First-principles data

Q: What does PBEsol on r²SCAN+rVV10 geometries give for a free-standing θ-Al$_2$O$_3$(001) slab (C2/m) with 6 cation layers (3 H$_2$O adsorbed per side per 34 Å², (2×1) surface unit cell, indices of the 11.8 × 2.9 × 5.6 Å bulk cell) (remark: the same calculation in r2SCAN+rVV10 missed its lab check)?
A: The energy change from the bare film (per H2O taken up, negative if favorable) is -1.743 eV.

Q: What does one-shot HSE06 on r²SCAN+rVV10 orbitals and geometries give for a freestanding (101)-oriented tetragonal Hf$_{0.5}$Zr$_{0.5}$O$_2$ (P42/nmc) thin film with a thickness of 5 cation layers (1 HF adsorbed on each side of the slab per 45 Å² cell, Hf and Zr on alternating planes, indexed to a 3.6 × 3.6 × 5.2 Å bulk cell) (remark: not checked against measurements; the bare film is only metastable)?
A: The energy change from the bare film (per HF taken up, negative if favorable) is -2.239 eV.

Q: What does LDA on r²SCAN+rVV10 geometries give for an unsupported 8-cation-layer (101) slab cleaved from ferroelectric o-ZrO$_2$ (Pca21) (polar c axis, 1×2 supercell, 3 OH⁻ adsorbed on the positive surface and as many H⁺ on the negative surface per 74 Å² cell) (remark: not checked against measurements; includes the effect of the field from its faces' net charge; the bare film is only metastable)?
A: The energy change from the bare film (per pair of charges put on the faces, taking up H2O, negative if favorable) is -2.771 eV.

Task: estimate the one-shot HSE06 on r²SCAN+rVV10 orbitals and geometries result for a substrate-free (10$\bar{1}$0) slab of 4 cation planes cut from hexagonal La$_2$O$_3$ (space group P-3m1) (2 HF adsorbed per side per 48 Å², (2×1) surface unit cell, indices of the 3.9 × 3.9 × 6.1 Å bulk cell) (remark: not checked against measurements; the bare film is only metastable).
Answer: energy change from the bare film (per HF taken up, negative if favorable) -2.868 eV

Task: estimate the LDA on r²SCAN+rVV10 geometries result for a freestanding (001)-oriented tetragonal HfO$_2$ (P42/nmc) thin film with a thickness of 6 cation layers (hkl in the 3.6 × 3.6 × 5.2 Å cell setting, O → 2 F substitution at a coverage of 1 per 25 Å² on each surface) (remark: not checked against measurements; the film left that phase as it relaxed, and what it became depends on the search; the bare film is only metastable).
Answer: energy change from the bare film (per O replaced by 2 F, taking up HF and giving off H2O, negative if favorable) -3.233 eV

Task: estimate the r²SCAN+rVV10 result for an unsupported (0001) nanosheet of 6 cation layers taken from the wurtzite polymorph of ZnO (P6_3mc) ((2×2) surface cell of 36 Å², Cl⁻ added to the positive face and H⁺ to the negative face, 4 of each) (remark: not checked against measurements; includes the effect of the field from its faces' net charge; the bare film is only metastable).
Answer: energy change from the bare film (per pair of charges put on the faces, taking up HCl, negative if favorable) -1.634 eV